Computed values

Task: estimate the rev-vdW-DF2 result for isomerization of the cyclic adsorbate cyclo[C(C)CCHC(CC)CHCH]* to ring-opened CCHC(CC)CHCHCC* on Ru(0001) (remark: not checked against measurements).
Answer: ΔE of reaction with adsorbates at infinite separation -0.10 eV

Q: What does ωB97X-D3(BJ) give for gaseous Mo(cod)(CO)4⁻ (doublet, anion of: tetracarbonyl(1,5-cyclooctadiene)molybdenum)?
A: The charge on the Mo atom from Hirshfeld population analysis (HPA) is 0.28 e, the Hirshfeld charge on the 1,5-cyclooctadiene ligand is -0.42 e, the lowest net charge of one carbonyl ligand from Hirshfeld population analysis is -0.27 e, the most positive Hirshfeld charge on a single CO ligand is -0.18 e, the Hirshfeld spin population ρ_spin(Mo) is 0.09 and the Hirshfeld spin population on the 1,5-cyclooctadiene ligand is 0.25.

Task: estimate the r²SCAN result for a Zn atom (bonded to 4 O; to 5 O without the defect; 3.64 Å from the defect) at interstitial H (charge -1; as a hydroxyl; nearest metals Ga at 2.6 Å, Ga at 2.6 Å, Zn at 3.1 Å, Zn at 3.1 Å and Zn at 3.2 Å) in a-InGaZnO4 cooled at a rate of 3 × 10¹² K/s (remark: such values missed their lab check; a learned potential made the glass; metals trap two of the electrons, and in HSE06 such forms are almost never as stable as charge +1; includes a lasting rearrangement of the glass).
Answer: zinc-67 quadrupolar coupling C_Q 33.0 MHz and asymmetry parameter of the nuclear quadrupole interaction 0.51

Task: estimate the G0W0@r2SCAN + r2SCAN relaxation energies result for an interstitial Ta atom (Ta(i)) in BN (F-43m, cubic) (remark: a lower state may be missing; spin-orbit coupling matters here, and is left out; less sure for a partly filled d or f shell; an unsure finite-size correction; a charge may not be stable; the host's gap may be too narrow; not converged with the cell's size; not checked against measurements).
Answer: triple donor level (+3/+2) above Ev 2.19 eV

Q: What does r2SCAN+rVV10 give for a free-standing (112) film of 12 cation layers cut from tetragonal (P42/nmc) Hf0.5Zr0.5O2 (indexed on a 3.6 × 3.6 × 5.2 Å cell, Hf and Zr in alternate planes, bare) (remark: not checked against measurements; it may have no barrier to the lower form; only metastable)?
A: The magnitude of the in-plane cation–anion polar displacement at the film center is 0.026 Å and the magnitude of the out-of-plane cation off-centering relative to the anions at the slab center is 0.000 Å.

Q: What does r²SCAN give for an In atom (neighbours O at 2.06, 2.07, 2.08, 2.18 and 2.28 Å; nearest metal Ga at 3.27 Å; 4.31 Å from the defect) at an O vacancy (charge +1; the missing O was bonded to 2 In and 2 Zn; nearest metals Zn at 2.0 Å, In at 2.1 Å, In at 2.4 Å, Zn at 2.8 Å and In at 3.4 Å) in amorphous multicomponent oxide with In, Ga and Zn cations in a mole ratio of 2:1:3 (remark: not checked against measurements; a learned potential made the glass; it may ionize in a larger cell; this method's Ga and In couplings were 30 to 70% too small in two measured radicals; the isotropic part lacks core polarization; this form is never the stable one in HSE06)?
A: The Fermi contact term for ¹¹⁵In is 113 MHz, the A_min(¹¹⁵In) (hyperfine principal value of smallest magnitude) is 112 MHz, the intermediate-magnitude principal value of the ¹¹⁵In hyperfine tensor is 113 MHz and the largest-magnitude eigenvalue of the In-115 hyperfine matrix is 115 MHz.

Q: What does rev-vdW-DF2 give for the splitting of adsorbed SiH2N(C(CH3)(NCH3))(CH3) into surface-bound SiH2 and N,N'-dimethylacetamidinate fragments on the CoSi(100) face terminated by both cobalt and silicon (Me-amd: N,N'-dimethylacetamidinate) (remark: not checked against measurements)?
A: The ΔE of reaction with adsorbates at infinite separation is -0.14 eV.

Task: estimate the DD-RSH-CAM result for substitutional Re (Re(Si)) in diamond cubic Si (Fd-3m, cubic) (remark: unreliable, as a larger cell changes the relaxation energy greatly).
Answer: avg. phonon energy (e⁻ capture at q = 0) 40 meV

Q: What does B2GP-PLYP-D3(BJ)//ωB97X-D3(BJ) give for the gas-phase dissociative ionization e⁻ + Ti(MeCp)Cl3 → Ti(MeCp)Cl2 + Cl⁺ + 2 e⁻ (remark: not checked against measurements)?
A: The thermodynamic threshold energy at 0 K is 16.78 eV.

Task: estimate the PBEsol ΔSCF on HSE06 geometries result for an N atom (bonded to 3 Si at 1.64 to 1.80 Å; 2.9 Å from the defect's centre; 4.3 Å into the amorphous Si3N4 from the interface at the Ga face (0001) of GaN) at an N vacancy (charge +1; 5.1 Å into the amorphous Si3N4 from the interface at the Ga face (0001) of GaN) in a stack of Si3N4/GaN (polar faces) (remark: atoms' shifts narrowly missed their lab check; one small model of the interface; includes a wider rearrangement of the stack; atoms move off their sites; includes this model's interface dipole).
Answer: contribution of final-state effects to the nitrogen 1s XPS peak shift from the mean position inside the GaN without the defect 0.67 eV

Q: What does binary-encounter-Bethe (BEB) theory on Hartree-Fock orbitals with an ωB97M-V threshold give for gaseous dioxane (name: 1,4-dioxane) (remark: not checked against measurements)?
A: The electron-impact total ionization cross section (TICS) at 70 eV is 12.2 Å², the electron-impact total ionization cross section (TICS) at 100 eV is 12.3 Å², the electron-impact total ionization cross section (TICS) at 200 eV is 10.2 Å², the electron-impact total ionization cross section (TICS) at 500 eV is 6.19 Å² and the electron-impact total ionization cross section (TICS) at 1000 eV is 3.80 Å².

Q: What does CCSD(T)//ωB97X-D3(BJ) give for the gas-phase dissociative electron attachment e⁻ + ReO3Me → ReO2Me⁻ + O (remark: not checked against measurements; a large triples correction)?
A: The thermodynamic threshold energy at 0 K is 4.46 eV.